{"formula": "α-cristobalite SiO2(101) with 4.9 single silanols per nm²", "case": "band of the Si-O stretch of OH bonded to Si (mixed with the bend of OH bonded to Si; motion of the slab's own bonds; 5 modes per cell) at the reacting site after the step Hf-O-H* + AlMe3 → Hf-O-AlMe2* + CH4 (earlier: HfCl4 binds at O-H and loses Cl as HCl, then H2O replaces the grafted group's Cl with OH, releasing HCl (three times)), 1.6 nm² cell", "xc": "rev-vdW-DF2", "remark": "not checked against measurements; the product may have lower forms", "infrared intensity (per cell, field normal to the surface) [km/mol]": 170}